{"formula": "Ga5NAs4", "sg": "R3m", "xc": "r²SCAN", "density [g/cm³]": 5.386, "mean distance to the nearest neighbour [Å]": 2.299, "lattice constant a [Å]": 3.870, "lattice constant c [Å]": 47.23, "mean distance from the Ga site to its first shell of neighbours [Å]": 2.363}